{"compound": "In-Ga-Zn oxide (amorphous, 5:1:6 metal atomic ratio)", "system": "O atom (bonded to 1 In and 3 Zn; 2.91 Å from the defect) at an O vacancy with one H 2.7 Å away (charge -1; as H on metal; the missing O was bonded to 1 In and 3 Zn; the metals nearest to the vacant site are Zn at 1.6 Å, Zn at 1.8 Å, In at 2.0 Å, Zn at 2.2 Å and Zn at 3.1 Å)", "method": "LAK on r²SCAN geometries", "remark": "such values missed their lab check; a learned potential made the glass; it may ionize in a larger cell; metals trap two of the electrons, and in HSE06 such forms are almost never as stable as charge +1", "NQCC C_Q for ¹⁷O [MHz]": 2.56}
{"compound": "BAs", "space_group": "F-43m", "system": "in compression along [100], other stresses relaxed", "method": "HSE06 on r²SCAN geometries", "remark": "on a coarse k-mesh that may miss the band edges", "band gap at the r2SCAN maximum stress [eV]": 0.00}
{"compound": "α-Al2O3", "system": "Al-site Os, charge 0, spin 1/2, about C3 symmetry, nucleus: Os with 6 O at 2.02 to 2.04 Å, part of the defect and with the most spin", "method": "PBEsol on HSE06 geometries", "remark": "transition-metal guests' couplings missed their lab check; the orbital term is left out, and may be large; the isotropic part lacks core polarization", "¹⁸⁹Os hyperfine anisotropy (A_∥ − A_iso)/2 [MHz]": 84.5}
{"compound": "a-GaZnO (Ga:Zn = 1:2)", "system": "Zn atom (bonded to 4 O; 3.68 Å from the defect) at an O vacancy holding two H (charge +2; as one H on metal and a hydroxyl; the missing O was bonded to 1 Ga and 3 Zn; nearest metals Ga at 1.7 Å, Zn at 2.1 Å, Zn at 2.3 Å, Zn at 2.9 Å and Ga at 3.4 Å)", "method": "LAK on r²SCAN geometries", "remark": "such values missed their lab check; a learned potential made the glass", "⁶⁷Zn NMR quadrupolar coupling parameter C_Q [MHz]": 30.2}
{"compound": "α-AlF3(01-12) at its sixfold site", "system": "ligand transfer F* + Al(C2H5)3 → C2H5* + AlF(C2H5)2, which hands C2H5 to a top Al atom (originally bonded to 6 F), 1.92 nm² cell", "method": "RPBE//r²SCAN+rVV10", "remark": "r2SCAN+rVV10 missed its lab check on barriers; a higher saddle may lie on the way; a lower path may exist; a more strongly bound state lies off this path; the product has a lower form", "overall barrier including desorption (largest rise from any state to a later one) [eV]": 1.29}
{"compound": "m-ZrO2", "system": "Zr-site Mg paired with Zr-site Hf, charge -1, spin 1/2, about C1 symmetry, nucleus: O with 1 Mg at 2.18 Å, 1 Zr at 2.20 Å and 1 Hf at 2.23 Å, with the most spin", "method": "DD-PBE0 on HSE06 geometries", "remark": "this charge is never the stable one", "a_iso(¹⁷O) [MHz]": -40.9, "anisotropic ¹⁷O hyperfine coupling constant b (A∥ = a + 2b) [MHz]": -125, "C_Q(¹⁷O) [MHz]": -14.8, "atomic spin population (Voronoi partitioning) [electrons]": 0.856}
{"compound": "the reaction Si2H6* → SiH3SiH2* + H* on Si-terminated tetragonal MoSi2(112) precovered with 3.6 (Cp) per nm²", "system": "1.65 nm² cell", "method": "RPBE//rev-vdW-DF2", "remark": "not checked against measurements; the search may have missed a lower arrangement of the layer", "reaction energy at infinite separation of the adsorbed species [eV]": 0.82}
{"compound": "gas-phase dissociative ionization e⁻ + SbCl3(NMe3) → SbCl3 + NMe3⁺ + 2 e⁻", "method": "r²SCAN-D4//ωB97X-D3(BJ)", "remark": "not checked against measurements", "0 K thermochemical limit for the reaction [eV]": 8.09}
{"compound": "HfF4(100)", "system": "ligand transfer F* + GaCl3 → Cl* + GaFCl2, which hands Cl to a top Hf atom (originally bonded to 6 F), 1.52 nm² cell", "method": "r²SCAN+rVV10", "Bader charge on the reacting Hf atom in the transition state [e]": 2.88, "Bader charge on the reacting F atom in the transition state [e]": -0.75, "Bader charge on the reacting Ga atom in the transition state [e]": 1.79, "Bader charge on the reacting Cl atom in the transition state [e]": -0.61}
{"compound": "clean NiAl(110) surface", "system": "ordered monolayer of the carboxylic acid C12H25NO2 (R-COOH → RCOO* + ½ H2, R = 11-aminoundecyl), 3.46 molecules per nm², 2 per cell", "method": "optB88-vdW on rev-vdW-DF2 geometries", "remark": "this kind of calculation missed its lab check; such changes were mostly too negative; noisy by about 0.05 eV", "WF shift vs. uncoated substrate [eV]": -2.27}
{"compound": "Ru(0001) surface with a monolayer of hydrogen adsorbed at fcc hollow sites", "system": "surface Ru atom (bonded to 3 H and 9 Ru, and to Al of the adsorbate; level with the adsorbate-free surface's top heavy atom) beside intact adsorbed AlH3(NMe3), coverage 0.99 per nm²", "method": "PBEsol ΔSCF on r²SCAN+rVV10 geometries", "remark": "its lab check passed, but had no case like this", "Ru 3d5/2 binding energy (referenced to the Fermi level, calibrated to one measured line) [eV]": 279.57, "ruthenium 3d5/2 core-electron binding energy shift (ΔCEBE) from the same level in the substrate [eV]": -0.42}
{"compound": "hydroxylated monoclinic-phase HfO2 (001), bridging OH site density 7.6 per nm²", "system": "reaction O-H* + Ta(NtBu)(NEt2)3 → O-Ta(NtBu)(NEt2)2* + HNEt2 (first ligand exchange), 1.06 nm² cell", "method": "r²SCAN+rVV10", "remark": "crowded by its periodic images", "d(H–N) at the TS (bond formed) [Å]": 1.54, "d(Ta–O) at the TS (bond formed) [Å]": 2.65, "R(O-H) in the transition-state geometry, bond broken [Å]": 1.08, "R(Ta-N) in the transition-state geometry, bond broken [Å]": 2.14, "lower bound on the magnitude of the imaginary frequency at the transition state [cm^-1]": 78}